Simulation summary

When cubic CaO$_2$ (Pa$\bar{3}$) is calculated with r²SCAN, the density is 3.02 g/cm³, the energy above the convex hull of competing phases is 67 meV atom⁻¹ and the cohesive energy E$_c$ is 4.68 eV/atom. Experiment gives CaO2 (I4/mmm) a density of 3.23 g/cm³.

When LaLuO3 (R-3) is calculated with r²SCAN, the total magnetic moment per atom is 0.0 Bohr magnetons per atom.